Calculations on the point defect Naᵢ in rhombohedral bismuth scandate (R3c) with the study of a defect (r2SCAN, against HSE06's band edges) yield a defect formation energy at mid-gap under the most favorable growth conditions of 2.25 eV and a Na_i formation energy (EF at midgap, elemental Na reference) of 0.51 eV.

With the study of a defect (r2SCAN, against HSE06's band edges), we obtain for the point defect Hᵢ in tetragonal Hg₂AgBSe₄ (I4̄) a defect formation energy at mid-gap under the most favorable growth conditions of 0.92 eV.

Calculations on interstitial H in Na2Cu2MgZnTe4 (Pm) with the study of a defect (r2SCAN, against HSE06's band edges) yield a defect formation energy at mid-gap under the most favorable growth conditions of 1.41 eV.

With the study of a defect (r2SCAN, against HSE06's band edges), we obtain for the point defect Fᵢ in CaFe2O4-type calcium gallate a defect formation energy at mid-gap under the most favorable growth conditions of 4.42 eV and a F_i formation energy (EF at midgap, elemental F reference) of 0.87 eV.

With the study of a defect (r2SCAN, against HSE06's band edges, with one trapped carrier's self-interaction removed), we obtain for the point defect N(O) in monoclinic AlGaCu₂O₄ (C2/c) a defect formation energy at mid-gap under the most favorable growth conditions of 2.97 eV.

Calculations on the point defect Si(P) in monoclinic Mg₂P₂Se₆ (C2/m) with the study of a defect (r2SCAN+rVV10, against HSE06's band edges) yield a defect formation energy at mid-gap under the most favorable growth conditions of 0.06 eV.

With the study of a defect (r2SCAN, against HSE06's band edges, with one trapped carrier's self-interaction removed), we obtain for the point defect Cuᵢ in wolframite-type scandium tantalate a defect formation energy at mid-gap under the most favorable growth conditions of 2.16 eV and a Cu_i formation energy (EF at midgap, elemental Cu reference) of 2.16 eV.

Calculations on the point defect Zr(Al) in triclinic AlInN₂ (P1) with the study of a defect (r2SCAN+rVV10, against HSE06's band edges) yield a defect formation energy at mid-gap under the most favorable growth conditions of -1.01 eV.

With the study of a defect (r2SCAN+rVV10, against HSE06's band edges), we obtain for the point defect Hᵢ in monoclinic AlZnHgCuTe₄ (Pc) a defect formation energy at mid-gap under the most favorable growth conditions of 1.72 eV.

With the study of a defect (r2SCAN, against HSE06's band edges), we obtain for the point defect Hᵢ in orthorhombic RuZn₄Mg₇F₂₄ (Pmmm) a defect formation energy at mid-gap under the most favorable growth conditions of 1.75 eV.

With the study of a defect (r2SCAN, against HSE06's band edges, with one trapped carrier's self-interaction removed), we obtain for the point defect K(Ba) in cubic PbBaSe₂ (Fd3̄m) a defect formation energy at mid-gap under the most favorable growth conditions of -0.49 eV.

Calculations on Ni on Cu's site in LiCu2PS4 (Pmn21) with the study of a defect (r2SCAN, against HSE06's band edges) yield a defect formation energy at mid-gap under the most favorable growth conditions of 0.66 eV.